* cubic NiPt intermetallic [No. 221]: MEAM (force field) energy relative to the P2 structure 289.7 meV/atom
* cubic tin germanide (SnGe) [No. 216]: LAK (remark: doubtful: it includes the strain energy of another functional's geometry) energy relative to the P2 structure -402.4 meV/atom